Calculated properties

The (010) surface plane of monoclinic Ta5Mo3 (No. 12) (8.0-Å-thick slab) was studied in HISS, where its N(E) within ~0.2 eV of E_F equals 0.576 states/eV per atom.

Substitutional rhodium on the cobalt site (12-fold site) in tetragonal CrCo5As (No. 123) (1 out of 20) was studied in WC (remark: doubtful: it includes the strain energy of another functional's geometry), where its ΔE_sub equals 0.1 eV.

The (001) surface plane of orthorhombic LaRhSi2 (No. 63) (6.3-Å-thick slab) was studied in HSE12s+SOC (remark: doubtful: it includes the strain energy of another functional's geometry), where its surface energy σ equals 1.3 J m⁻².

Substitutional calcium on the silver site in tetragonal AgGa3As2Se2 (No. 115) (1 out of 4) was studied in PBEsol, where its ΔE_sub equals -2.4 eV.

Within LDA, orthorhombic Hf2TiVO8 (No. 44) (remark: doubtful: it includes the strain energy of another functional's geometry) is found to have a heat of formation of -3.4 eV/atom.

Within AM05, tetragonal TiAl3 (No. 139) is found to have a N(E) within ~0.4 eV of E_F of 0.382 states/eV per atom.

Within PBEsol, the (11-20) surface plane of trigonal CdHgSSe (No. 156) (4.2-Å-thick slab) is found to have a surface energy σ of 0.2 J m⁻².

Within MS-B86bl, a neutral arsenic-on-aluminum antisite (site 2 of 2) in rhombohedral InAl2BAs4 (No. 160) (32-site supercell) (remark: doubtful) is found to have a total spin magnetic moment of the cell of 0.222 μ_B and a maximum spin magnetic moment on a single atom of 0.032 μ_B.

A neutral indium-site vacancy in monoclinic ScInGaN3 (No. 9) (relative to the pure elements, supercell of 36 atoms) was studied in r2SCAN+rVV10, where its energy of formation equals 6.5 eV.

Within HSE06, orthorhombic Ba2Y2Te3SeH2 (No. 69) is found to have an avg. distance from Te to its 2 NNs of 2.989 Å.

cubic Rb3CrF6 (No. 225) was studied in PBEsol+DMFT, where its largest long-lived d-shell local moment in the paramagnetic state equals 2.921 μ_B and its largest instantaneous d-electron local moment equals 3.006 μ_B.

tetragonal MgAgCu (No. 129) was studied in r2SCAN+SOC, where its heat of formation equals -0.1 eV/atom.

Substitutional mercury on the zinc site in orthorhombic Ag2ZnI4 (No. 31) (1 out of 4) was studied in PBEsol+D3(BJ), where its calculated max. energy gap near E_F equals 1.699 eV and its calculated energy gap between occupied and unoccupied states equals 1.699 eV.

Within optB88-vdW, the (11-20) surface plane of trigonal Ta2Nb2CN3 (No. 164) (7.7-Å-thick slab) is found to have a N(E) within ~0.2 eV of E_F of 0.494 states/eV per atom.

A neutral hafnium-site vacancy in hexagonal HfZrSnN (No. 187) (32-site supercell) was studied in r2SCAN+SOC, where its N(E) within ~0.4 eV of E_F equals 0.389 states/eV per atom.

Within r2SCAN+rVV10, BaSrAu2Sn (C2) is found to have a N(E) within ~0.4 eV of E_F of 0.332 states/eV per atom.

Within r2SCAN+D3(BJ)-ATM, a freestanding sheet of monoclinic Sn5S8Se2 (No. 12) (1L) is found to have an ionization energy of 6.5 eV.

Within r2SCAN, substitutional cobalt on the rhodium site in trigonal Ti3IrRhIn3 (No. 143) (1 out of 6) is found to have a ΔE_sub of 1.3 eV.

Within HSE06, a (10-10) film of CsVMo2O8 (about 15 Å thick) is found to have an ionization energy of 4.8 eV.

Substitutional cobalt on the manganese site in orthorhombic MnF2 (No. 60) (1 out of 8) was studied in BEEF-vdW, where its total spin magnetic moment of the cell equals 2 μ_B and its maximum spin magnetic moment on a single atom equals 4.565 μ_B.

Within HSE06, Sr2CaCu2 (P4/mbm) is found to have a N(E) within ~0.4 eV of E_F of 0.532 states/eV per atom.

Within PBEsol, neutral oxygen in an interstitial position in rhombohedral YInSe2 (No. 160) (relative to the pure elements, supercell of 28 atoms) is found to have an energy of formation of -2.3 eV.

The (100) surface of Ti2ZnSn (I4/mmm) (8.0 Å film) was studied in rev-vdW-DF2, where its work function Φ equals 4.2 eV.

A neutral Hf vacancy (site 2 of 3) in Hf2TiN2O3 (Amm2) (48-atom cell, from the pure elements) was studied in PBEsol, where its energy of formation equals 13.2 eV.